Computed values

At the r2SCAN+rVV10 level, a 4-layer WSe2 slab with stacking order AbA BcB CaC AbA (stacking listed bottom to top, anions in uppercase, symmetric dual-gate doping, electronic temperature 300 K, fixed atomic positions, step = top minus bottom vacuum potential, both extrapolated to the midplane between the outermost atoms) (remark: this method missed its lab check) shows an electrostatic potential step with 3×10¹³ holes per cm² of -33.7 mV, an electrostatic potential step with 1×10¹³ holes per cm² of -90.5 mV, an electrostatic potential step with 0.3×10¹³ holes per cm² of -125.5 mV, an electrostatic potential step with no carriers of -143.7 mV, an electrostatic potential step with 0.3×10¹³ electrons per cm² of -120.4 mV and an electrostatic potential step with 1×10¹³ electrons per cm² of -77.1 mV.
At the DFT-LDA level, an antiparallel-stacked HfS2 bilayer in the AbC AcB configuration (stacking listed bottom to top, anions in uppercase, symmetric dual-gate doping, electronic temperature 300 K, fixed atomic positions, step = top minus bottom vacuum potential, both extrapolated to the midplane between the outermost atoms) (remark: the same calculation in r2SCAN+rVV10 missed its lab check) shows an electrostatic potential step with 3×10¹³ holes per cm² of 35.2 mV, an electrostatic potential step with 1×10¹³ holes per cm² of 45.8 mV, an electrostatic potential step with 0.3×10¹³ holes per cm² of 59.3 mV, an electrostatic potential step with no carriers of 70.2 mV, an electrostatic potential step with 0.3×10¹³ electrons per cm² of 53.9 mV and an electrostatic potential step with 1×10¹³ electrons per cm² of 33.7 mV.
According to r2SCAN+rVV10, a 4-layer stack of MoS2 in AbA BcB AbA BcB stacking (sites lettered from the bottom, anions in capitals, doped by two symmetric gates, carriers at 300 K, atoms held fixed, steps are vacuum above minus below, each extrapolated to the plane midway between the outermost atoms) (remark: this method missed its lab check) has an electrostatic potential step with 3×10¹³ holes per cm² of -48.9 mV, an electrostatic potential step with 1×10¹³ holes per cm² of -58.5 mV, an electrostatic potential step with 0.3×10¹³ holes per cm² of -56.7 mV, an electrostatic potential step with no carriers of -54.4 mV, an electrostatic potential step with 0.3×10¹³ electrons per cm² of -41.7 mV and an electrostatic potential step with 1×10¹³ electrons per cm² of -24.9 mV.
At the DFT-LDA level, a 3-layer stack of H-MoTe2 in AbA CaC AbA stacking (sites lettered from the bottom, anions in capitals, doped by two symmetric gates, carriers at 300 K, atoms held fixed, steps are vacuum above minus below, each extrapolated to the plane midway between the outermost atoms) (remark: the same calculation in r2SCAN+rVV10 missed its lab check) shows an electrostatic potential step with 3×10¹³ holes per cm² of 0.0 mV, an electrostatic potential step with 1×10¹³ holes per cm² of 0.0 mV, an electrostatic potential step with 0.3×10¹³ holes per cm² of 0.0 mV, an electrostatic potential step with no carriers of 0.0 mV, an electrostatic potential step with 0.3×10¹³ electrons per cm² of 0.0 mV and an electrostatic potential step with 1×10¹³ electrons per cm² of 0.0 mV.
According to rev-vdW-DF2, a 4-layer stack of BN in Ab Bc Ca Ab stacking (stacking listed bottom to top, anions in uppercase, symmetric dual-gate doping, electronic temperature 300 K, fixed atomic positions, step = top minus bottom vacuum potential, both extrapolated to the midplane between the outermost atoms) (remark: the same calculation in r2SCAN+rVV10 missed its lab check) has an electrostatic potential step with 3×10¹³ holes per cm² of 21.1 mV, an electrostatic potential step with 1×10¹³ holes per cm² of 145.7 mV, an electrostatic potential step with 0.3×10¹³ holes per cm² of 325.7 mV and an electrostatic potential step with no carriers of 415.6 mV.
According to rev-vdW-DF2 with spin-orbit coupling, monolayer MoSe2 on monolayer WSe2 at 0° twist with AbA BcB stacking (sites lettered from the bottom, anions in capitals, strained to a common lattice, doped by two symmetric gates, carriers at 300 K, atoms held fixed, steps are vacuum above minus below, each extrapolated to the plane midway between the outermost atoms) (remark: the same calculation in r2SCAN+rVV10 missed its lab check) has an electrostatic potential step with 3×10¹³ holes per cm² of -205.6 mV, an electrostatic potential step with 1×10¹³ holes per cm² of -154.6 mV, an electrostatic potential step with 0.3×10¹³ holes per cm² of -115.4 mV, an electrostatic potential step with no carriers of -94.3 mV, an electrostatic potential step with 0.3×10¹³ electrons per cm² of -97.4 mV and an electrostatic potential step with 1×10¹³ electrons per cm² of -103.9 mV.
According to r2SCAN+rVV10, a parallel vdW bilayer with the lower MoS2 layer on AbA sites and the upper WS2 layer on CaC sites (sites lettered from the bottom, anions in capitals, strained to a common lattice, doped by two symmetric gates, carriers at 300 K, atoms held fixed, steps are vacuum above minus below, each extrapolated to the plane midway between the outermost atoms) (remark: this method missed its lab check) has an electrostatic potential step with 3×10¹³ holes per cm² of 124.1 mV, an electrostatic potential step with 1×10¹³ holes per cm² of 100.6 mV, an electrostatic potential step with 0.3×10¹³ holes per cm² of 90.2 mV, an electrostatic potential step with no carriers of 85.3 mV, an electrostatic potential step with 0.3×10¹³ electrons per cm² of 115.5 mV and an electrostatic potential step with 1×10¹³ electrons per cm² of 185.7 mV.
At the rev-vdW-DF2 level, bilayer α-In2Se3 with AcBbA BcCaB stacking (tetrahedral sides facing each other) (stacking listed bottom to top, anions in uppercase, symmetric dual-gate doping, electronic temperature 300 K, fixed atomic positions, step = top minus bottom vacuum potential, both extrapolated to the midplane between the outermost atoms) (remark: the same calculation in r2SCAN+rVV10 missed its lab check) shows an electrostatic potential step with 3×10¹³ holes per cm² of -0.5 mV, an electrostatic potential step with 1×10¹³ holes per cm² of -2.4 mV, an electrostatic potential step with 0.3×10¹³ holes per cm² of -5.7 mV, an electrostatic potential step with no carriers of -10.8 mV, an electrostatic potential step with 0.3×10¹³ electrons per cm² of -12.0 mV and an electrostatic potential step with 1×10¹³ electrons per cm² of -14.3 mV.
According to rev-vdW-DF2 with spin-orbit coupling, an antiparallel-stacked PtS2 bilayer in the AbC AcB configuration (stacking listed bottom to top, anions in uppercase, symmetric dual-gate doping, electronic temperature 300 K, fixed atomic positions, step = top minus bottom vacuum potential, both extrapolated to the midplane between the outermost atoms) (remark: the same calculation in r2SCAN+rVV10 missed its lab check) has an electrostatic potential step with 3×10¹³ holes per cm² of 94.0 mV, an electrostatic potential step with 1×10¹³ holes per cm² of 102.9 mV, an electrostatic potential step with 0.3×10¹³ holes per cm² of 106.3 mV, an electrostatic potential step with no carriers of 107.9 mV, an electrostatic potential step with 0.3×10¹³ electrons per cm² of 103.8 mV and an electrostatic potential step with 1×10¹³ electrons per cm² of 95.1 mV.
According to rev-vdW-DF2, a stack of two MoSSe monolayers with opposing dipoles (Se-Mo-S/S-Mo-Se) in the AbA BcB arrangement (stacking listed bottom to top, anions in uppercase, symmetric dual-gate doping, electronic temperature 300 K, fixed atomic positions, step = top minus bottom vacuum potential, both extrapolated to the midplane between the outermost atoms) (remark: the same calculation in r2SCAN+rVV10 missed its lab check) has an electrostatic potential step with 3×10¹³ holes per cm² of -63.6 mV, an electrostatic potential step with 1×10¹³ holes per cm² of -71.4 mV, an electrostatic potential step with 0.3×10¹³ holes per cm² of -74.3 mV, an electrostatic potential step with no carriers of -75.6 mV, an electrostatic potential step with 0.3×10¹³ electrons per cm² of -67.6 mV and an electrostatic potential step with 1×10¹³ electrons per cm² of -52.9 mV.